First-principles data

Q: What does r2SCAN give for CuCo₂Nb (P4/mmm) (remark: The state that began with all its spins parallel has lost its moments, and lies 14 meV per spin above this order in r2SCAN, which is far less than parallel spins do in the model. So its spins don't follow the model, and none of these values can be relied on)?
A: The mean spins by Hirshfeld partitioning (Co) is 0.84 μB.

Task: estimate the r2SCAN + SOC result for CsSb₂S₄ (P1̄).
Answer: thermoelectric power of the undoped crystal along its second-best conducting axis at 900 K 239 uV/K and 900 K undoped thermopower along the axis of third-highest σ -69 uV/K

Q: What does r2SCAN give for the 197Au Mössbauer parameters of AuYBaS₃ (Cmcm)?
A: The Au Mössbauer ΔEQ is -1.62 mm/s, the electric field gradient Vzz at Au is -14.0 ×10²¹ V/m² and the η of the EFG at Au is 0.76.

Task: estimate the r2SCAN result for V3PtC (R-3m).
Answer: ε″ (interband, 0.5 eV) 57, ε″ (interband, 0.75 eV) 59, ε″ (interband, 1 eV) 49, ε″ (interband, 1.25 eV) 36, ε″ (interband, 1.5 eV) 33 and ε″ (interband, 2 eV) 24

Q: What does r2SCAN + SOC give for ZnRh₂Ni₈ (C2/m)?
A: The rhodium orbital moment m_orb for the [0.19 0 1] spin direction is 0.055 μB and the rhodium orbital moment m_orb for the [1 0 −0.39] spin direction is 0.058 μB.

Task: estimate the r2SCAN + SOC result for Cu₂Gd₂O₂SeS (P4mm).
Answer: anisotropy constant K -0.38 MJ/m³ and magnetic anisotropy ΔE -0.15 meV per magnetic atom

Task: estimate the r2SCAN result for Zn5SeS4 (I-4m2).
Answer: square root of the c-axis mean-square displacement (MSD) of Zn at 298 K 0.107 Å, rms vibrational amplitude of zinc in a direction perpendicular to c at 298 K 0.104 Å, square root of the c-axis mean-square displacement (MSD) of Se at 298 K 0.094 Å, rms vibrational amplitude of selenium in a direction perpendicular to c at 298 K 0.094 Å, square root of the c-axis mean-square displacement (MSD) of S at 298 K 0.094 Å and rms vibrational amplitude of sulfur in a direction perpendicular to c at 298 K 0.091 Å

Q: What does r2SCAN+rVV10 with HSE06 band edges give for a Pnma SnS(100)/F4̄3m GaP(110) stack (remark: this method missed its lab check)?
A: The band offset VBM(film) − VBM(substrate) is 0.29 eV.

Task: estimate the r2SCAN result for Zn₃AuPtIrZr₃ (P6̄).
Answer: electric field gradient Vzz at Ir 39.5 ×10²¹ V/m² and η of the EFG at Ir 0.00

Q: What does r2SCAN give for Fe₄NiZnO₈ (R3m)?
A: The Curie–Weiss temperature is -287 K.

Q: What does r2SCAN+rVV10 with HSE06 band edges give for a NbSe₂ contact to 1L BiOI (remark: this method failed a lab check: a barrier's change between two contacts, against spectra)?
A: The electron Schottky barrier is 0.781 eV.

Task: estimate the r2SCAN result for IrFeSrP₂ (I4̄m2).
Answer: electric field gradient Vzz at Ir 16.0 ×10²¹ V/m², η of the EFG at Ir 0.05, modulus of the iridium nuclear quadrupole coupling e²Qq/h 316 MHz and highest zero-field quadrupole resonance frequency of the Ir nuclei 158 MHz

Task: estimate the r2SCAN result for the 197Au Mössbauer parameters of AuTiZr₂N (P4/mmm).
Answer: Au Mössbauer ΔEQ -0.94 mm/s, electric field gradient Vzz at Au -8.86 ×10²¹ V/m² and η of the EFG at Au 0.13

Task: estimate the r2SCAN + SOC result for YCo2In (Pmma).
Answer: magnetic anisotropy ΔE 0.16 meV per magnetic atom

Task: estimate the r2SCAN + SOC result for IrCo₂Hf (P4/mmm).
Answer: anisotropy constant K 3.68 MJ/m³ and magnetic anisotropy ΔE 0.64 meV per magnetic atom

Task: estimate the r2SCAN + SOC result for HfCrPtO₆ (P4₂nm).
Answer: anisotropy constant K 0.31 MJ/m³, magnetic anisotropy ΔE 0.19 meV per magnetic atom, μ₀H_K 3.3 T, magnetic hardness parameter √(K/(μ₀M_s²)) 2.66 and upper bound on (BH)_max 11 kJ/m³

Task: estimate the r2SCAN + SOC result for AlFe₂Hf₂ (Cmmm).
Answer: anisotropy constant K 3.03 MJ/m³, magnetic anisotropy ΔE 0.78 meV per magnetic atom, μ₀H_K 17 T, magnetic hardness parameter √(K/(μ₀M_s²)) 4.27 and upper bound on (BH)_max 42 kJ/m³

Q: What does r2SCAN give for AuPd₆Cr₂ (Fmmm)?
A: The modulus of the gold nuclear quadrupole coupling e²Qq/h is 116 MHz and the highest zero-field quadrupole resonance frequency of the Au nuclei is 58.4 MHz.

Task: estimate the r2SCAN result for the 193Ir Mössbauer spectrum of IrAl5 (I4/mcm).
Answer: Ir Mössbauer ΔEQ 0.74 mm/s, electric field gradient Vzz at Ir 4.81 ×10²¹ V/m² and η of the EFG at Ir 0.00

Task: estimate the r2SCAN result for Sr₂BN₂Br (R3̄m) (at 600 K).
Answer: median mean free path of heat-carrying phonons 8.5 nm and thermal-conductivity-weighted median phonon lifetime 4.2 ps

Task: estimate the r2SCAN result for Y5Cu2In (I4/mcm).
Answer: number of interstitial electrons per formula unit 0.13

Q: What does r2SCAN+rVV10 with HSE06 band edges give for a TaS₂ contact to 1L Bi₂Se₃ (remark: this method failed a lab check: a barrier's change between two contacts, against spectra)?
A: The electron Schottky barrier is 0.364 eV and the hole Schottky barrier is 0.408 eV.

Task: estimate the r2SCAN+rVV10 result for SnHgK₂Se₄ (I4̄2m).
Answer: square root of the c-axis mean-square displacement (MSD) of K at 298 K 0.141 Å, rms vibrational amplitude of potassium in a direction perpendicular to c at 298 K 0.158 Å, square root of the c-axis mean-square displacement (MSD) of Hg at 298 K 0.107 Å, rms vibrational amplitude of mercury in a direction perpendicular to c at 298 K 0.192 Å, square root of the c-axis mean-square displacement (MSD) of Sn at 298 K 0.101 Å and rms vibrational amplitude of tin in a direction perpendicular to c at 298 K 0.118 Å

Task: estimate the r2SCAN with HSE06 band edges result for a Zr-on-Hf antisite defect in ordered CaHf₀.₅Zr₀.₅O₃ (P2₁/c) (in the growth that favours it most) (remark: further charges may be stable).
Answer: ΔEf(q = 0) with the Fermi energy at the VBM 0.00 eV and ΔEf(q = -1) with the Fermi energy at the VBM 6.04 eV

Task: estimate the r2SCAN with HSE06 band edges result for an Al-on-N antisite defect in Al₁₇O₂₁N₃ (P1) (site 1a at 0.48 0.24 0.51).
Answer: free-to-bound emission linewidth at 300 K (hole capture in charge state 0) 0.76 eV

Task: estimate the r2SCAN + SOC result for CuNi₅Co₂ (Immm).
Answer: anisotropy constant K 0.45 MJ/m³

Q: What does r2SCAN give for the 193Ir Mössbauer parameters of IrRh (P4/mmm)?
A: The Ir Mössbauer ΔEQ is 0.27 mm/s, the electric field gradient Vzz at Ir is 1.75 ×10²¹ V/m² and the η of the EFG at Ir is 0.00.

Task: estimate the HSE06 result for Sr₃FeC₃N₃ (P3̄).
Answer: calculated bandgap energy 0.87 eV

Task: estimate the r2SCAN result for Ti₃Te₄ (C2/m).
Answer: V/N 25.5 Å^3/atom

Q: What does r2SCAN give for the 193Ir Mössbauer parameters of Ga₃Ir₂NiZr₂Hf (Amm2)?
A: The Ir Mössbauer ΔEQ is 6.64 mm/s, the electric field gradient Vzz at Ir is 43.1 ×10²¹ V/m² and the η of the EFG at Ir is 0.04.

Task: estimate the r2SCAN + SOC result for trirutile WCr₂O₆.
Answer: Cr orbital moment for magnetization along the c axis -0.027 μB

Q: What does r2SCAN give for YBO2Se (Cmc21) (at 300 K)?
A: The phononic part of the thermal conductivity for heat flow along the crystallographic a axis is 4.3 W/(m K), the LTC along the b-axis is 1.8 W/(m K) and the c-axis lattice thermal conductivity is 9.2 W/(m K).